Calculated properties

methylated amorphous SiO$_2$ with 2.8 × 10¹⁴ Si-CH$_3$/cm² and 1.4 × 10¹⁴ OH/cm² (SiOCH model), Mo(C6H6)2 adsorbed, supercell area of 1.45 nm² by r2SCAN+rVV10 (remark: not checked against measurements; a structure isn't fully relaxed; one patch of a glass that a learned potential made; the slab may have a lower form) -> molecular ΔE$_{ads}$ (negative for binding) -0.76 eV
native oxide of molybdenum, modeled as amorphous MoO$_3$ with 4.1 OH per nm², MoCl5 adsorbed on a full inhibitor layer of aniline (bound by aniline + OH* → C6H6N* + H2O; 2.7 per nm²), supercell area of 1.46 nm² by HSE06-D3(BJ)//r2SCAN+rVV10 (remark: not checked against measurements; one patch of a glass that a learned potential made) -> molecular ΔE$_{ads}$ (negative for binding) -1.25 eV
amorphous Si3N4 with 4.3 NH2 and 4.3 NH per nm², bis(tert-butylimido)bis(dimethylamido)molybdenum adsorbed on a full inhibitor layer of butanal (bound by butanal → C4H8O*; 0.9 per nm²), 1.16 nm² cell by r2SCAN+rVV10 (remark: not checked against measurements; crowded by its periodic images; one patch of a glass that a learned potential made; the slab has a lower form) -> molecular ΔE$_{ads}$ (negative for binding) -1.23 eV
clean W(110), MoCl5 adsorbed on a full inhibitor layer of tris(dimethylamino)(methyl)silane (bound by SiMe(NMe2)3 → SiC5H15N2* + C2H6N*; 1.3 per nm²), supercell area of 1.48 nm² by rev-vdW-DF2//r2SCAN+rVV10 (remark: not checked against measurements; the inhibitors move aside, over an unknown barrier) -> molecular ΔE$_{ads}$ (negative for binding) -2.88 eV
bare C54-TiSi$_2$(001) slab, tricarbonyl(trimethylenemethane)ruthenium adsorbed on a full inhibitor layer of bis(dimethylamino)dimethylsilane (bound by SiMe2(NMe2)2 → SiC4H12N* + C2H6N*; 1.3 per nm²), supercell area of 1.57 nm² by optB88-vdW//r2SCAN+rVV10 (remark: not checked against measurements; includes a rearrangement of the surface; the slab has a lower form) -> molecular ΔE$_{ads}$ (negative for binding) -1.12 eV
bare TiN(100), TiCl4 adsorbed on a full inhibitor layer of acetylacetone (enol) (bound by Hacac → C5H7O2* + ½ H2; 3.4 per nm²), less one molecule per cell,, 1.78 nm² cell by r2SCAN+rVV10 (remark: not checked against measurements; it binds more strongly between the inhibitors; the adsorbed precursor is ionized, so this holds only at about one per cell) -> molecular ΔE$_{ads}$ (negative for binding) -0.99 eV
clean Ru(0001), bis(2,4-dimethylpentadienyl)ruthenium adsorbed on a full inhibitor layer of (dimethylamino)trimethylsilane (bound by SiMe3(NMe2) → SiC5H14N* + ½ H2; 1.9 per nm²), less one molecule per cell,, supercell area of 1.57 nm² by optB88-vdW//r2SCAN+rVV10 (remark: not checked against measurements; the inhibitors move aside, over an unknown barrier) -> molecular ΔE$_{ads}$ (negative for binding) -1.63 eV
amorphous TiO2 with 4.1 OH per nm², HfCl4 adsorbed on a full inhibitor layer of (dimethylamino)trimethylsilane (bound by SiMe3(NMe2) + H* → SiC3H9* + C2H7N; 3.4 per nm²), less one molecule per cell,, 1.46 nm² cell by r2SCAN+rVV10 (remark: not checked against measurements; includes a rearrangement of the surface; one patch of a glass that a learned potential made) -> molecular ΔE$_{ads}$ (negative for binding) -1.81 eV
amorphous Al$_2$O$_3$ with 7.2×10¹⁴ OH/cm², tris(dimethylamino)(methyl)silane adsorbed, supercell area of 1.11 nm² by HSE06-D3(BJ)//r2SCAN+rVV10 (remark: not checked against measurements; one patch of a glass that a learned potential made; the slab has a lower form) -> molecular ΔE$_{ads}$ (negative for binding) -1.10 eV
amorphous HfO$_2$ with 6.7×10¹⁴ OH/cm², H2 adsorbed on a full inhibitor layer of aniline (bound by aniline + OH* → C6H6N* + H2O; 4.2 per nm²), supercell area of 1.19 nm² by ωB97M-V//r2SCAN+rVV10 (remark: r2SCAN+rVV10 missed its lab check on layers' densities and losses; one patch of a glass that a learned potential made) -> molecular ΔE$_{ads}$ (negative for binding) -0.12 eV
clean Cu(111), HfCl4 adsorbed on a full inhibitor layer of benzenethiol (bound by PhSH → C6H5S* + ½ H2; 5.4 per nm²), less one molecule per cell,, supercell area of 1.48 nm² by r2SCAN+rVV10 (remark: not checked against measurements) -> molecular ΔE$_{ads}$ (negative for binding) -0.34 eV
AlN(0001) with θ(NH$_2$) = 0.75 and θ(NH$_3$) = 0.25 per top-layer Al atom, ethanol adsorbed, supercell area of 1.00 nm² by HSE06-D3(BJ)//r2SCAN+rVV10 (remark: not checked against measurements; the polar slab has an unscreened field) -> molecular ΔE$_{ads}$ (negative for binding) -0.45 eV
a-WO$_3$ with 4.1 OH/nm² (W native oxide model), tetrakis(dimethylamido)hafnium adsorbed on a full inhibitor layer of trimethoxy(propyl)silane (bound by Si(nPr)(OMe)3 + H* → SiC5H13O2* + CH4O; 2.0 per nm²), less one molecule per cell,, supercell area of 1.46 nm² by HSE06-D3(BJ)//r2SCAN+rVV10 (remark: not checked against measurements; one patch of a glass that a learned potential made) -> molecular ΔE$_{ads}$ (negative for binding) -1.13 eV
dimerized Si(100)-(2×1) surface saturated with one H atom per dimer atom, dimethylbis(methylcyclopentadienyl)hafnium adsorbed, supercell area of 1.18 nm² by HSE06-D3(BJ)//r2SCAN+rVV10 (remark: not checked against measurements; crowded by its periodic images) -> molecular ΔE$_{ads}$ (negative for binding) -0.75 eV
clean Mo(110), bis(cyclopentadienyl)dihydridomolybdenum adsorbed on a full inhibitor layer of butanethiol (bound by BuSH → C4H9S* + ½ H2; 5.9 per nm²), supercell area of 1.54 nm² by rev-vdW-DF2//r2SCAN+rVV10 (remark: not checked against measurements) -> molecular ΔE$_{ads}$ (negative for binding) -0.35 eV
hydroxylated monoclinic ZrO$_2$($\bar{1}$11) facet bearing 4.5 bridging OH groups per square nanometer, tetrakis(dimethylamido)hafnium adsorbed on a full inhibitor layer of butanethiol (bound by BuSH + OH* → C4H9S* + H2O; 3.0 per nm²), less one molecule per cell,, supercell area of 1.33 nm² by ωB97M-V//r2SCAN+rVV10 (remark: not checked against measurements) -> molecular ΔE$_{ads}$ (negative for binding) -1.80 eV